NbSSe (R3m), sheet, 3 layers by vdW-DF-cx → density of states within about 0.2 eV of the Fermi energy 0.895 states/eV per atom
Ba₂CuO₃ (0 0 1) surface (Immm), 12.9 Å thick film by GGA-PBEsol (remark: doubtful) → density of states within about 0.2 eV of the Fermi energy 0.112 states/eV per atom
D03 Fe₃Ga (1 1 0) surface (Fm-3m), 6.0 Å thick film by GGA-PBEsol → density of states within about 0.2 eV of the Fermi energy 0.922 states/eV per atom, spin polarization near the Fermi level -47.90 %, maximum atom-resolved spin moment 2.416 Bohr magnetons
hcp Co (P63/mmc), (0001) surface, 9.9 Å film by GGA-PBEsol → density of states within about 0.2 eV of the Fermi energy 0.948 states/eV per atom, spin polarization near the Fermi level -67.32 %, maximum atom-resolved spin moment 1.698 Bohr magnetons
W2Mo (Cmmm), (010) surface, 4.8 Å film by GGA-PBE → density of states within about 0.2 eV of the Fermi energy 1.937 states/eV per atom
TaNbC (11-20) surface (P3m1), 4.7 Å thick film by GGA-PBEsol → density of states within about 0.2 eV of the Fermi energy 0.805 states/eV per atom
rutile vanadium(IV) oxide (1 0 0) surface (P4₂/mnm), 11.3 Å thick film by GGA-PBEsol → density of states within about 0.2 eV of the Fermi energy 0.465 states/eV per atom, spin polarization near the Fermi level 84.65 %, maximum atom-resolved spin moment 1.245 Bohr magnetons
RhPd (P4/mmm) by GGA-PBEsol → density of states within about 0.2 eV of the Fermi energy 1.767 states/eV per atom, Fermi velocity averaged over the Fermi surface 3.593 10⁵ m/s
YGa₂ (11-20) surface (P6/mmm), 8.5 Å thick film by GGA-PBE (remark: doubtful) → density of states within about 0.2 eV of the Fermi energy 0.782 states/eV per atom
SnGe (0001) surface (R-3m), 14.1 Å film with H-terminated surfaces by rVV10 (remark: doubtful) → density of states within about 0.2 eV of the Fermi energy 0.029 states/eV per atom
Pt3Hg (Pm-3m), (111) surface, 11.6 Å film by r2SCAN+rVV10 → density of states within about 0.2 eV of the Fermi energy 0.959 states/eV per atom
Ta₂Mo (Fmmm) by GGA-PBEsol → density of states within about 0.2 eV of the Fermi energy 0.915 states/eV per atom, Fermi velocity averaged over the Fermi surface 5.498 10⁵ m/s
NiCu, (100)-oriented slab, ~8 Å thick ({111} of the parent cubic lattice) by GGA-PBEsol → density of states within about 0.2 eV of the Fermi energy 1.169 states/eV per atom, spin polarization near the Fermi level -52.51 %, maximum atom-resolved spin moment 0.297 Bohr magnetons
hexagonal close-packed palladium (10-10) surface, 9.6 Å thick film by revPBE → density of states within about 0.2 eV of the Fermi energy 1.817 states/eV per atom
barium metal (1 1 1) surface (Fm-3m), 3.6 Å thick film by DFT-LDA → density of states within about 0.2 eV of the Fermi energy 3.969 states/eV per atom
titanium(IV) sulfide (P-3m1), 2D sheet, 2 ML by rVV10 (remark: doubtful) → density of states within about 0.2 eV of the Fermi energy 0.136 states/eV per atom
WAlN₂ (11-20) surface (P3m1), 7.4 Å thick film by GGA-PBEsol → density of states within about 0.2 eV of the Fermi energy 0.179 states/eV per atom
TiW (0 1 0) surface (Cmmm), 11.4 Å thick film by GGA-PBE → density of states within about 0.2 eV of the Fermi energy 1.450 states/eV per atom
W3Mo2 (C2/m), (110) surface, 8.4 Å film by GGA-PBE → density of states within about 0.2 eV of the Fermi energy 0.736 states/eV per atom
Mo₂CoS₄ (C2/m) by GGA-PBE → density of states within about 0.2 eV of the Fermi energy 0.485 states/eV per atom
Fe₂NiO₃, (001)-oriented slab, ~13 Å thick, outermost Fe replaced by Cu by GGA-PBEsol → density of states within about 0.2 eV of the Fermi energy 0.538 states/eV per atom, spin polarization near the Fermi level -32.55 %, maximum atom-resolved spin moment 3.686 Bohr magnetons
NiAl₆ (11-20) surface (R-3m), 5.6 Å thick film by r²SCAN → density of states within about 0.2 eV of the Fermi energy 0.391 states/eV per atom
1T-titanium(IV) selenide by r2SCAN+D3(BJ) → density of states within about 0.2 eV of the Fermi energy 0.226 states/eV per atom, Fermi velocity averaged over the Fermi surface 3.226 10⁵ m/s
In (Im-3m) by optB88-vdW → density of states within about 0.2 eV of the Fermi energy 0.483 states/eV per atom, Fermi velocity averaged over the Fermi surface 13.90 10⁵ m/s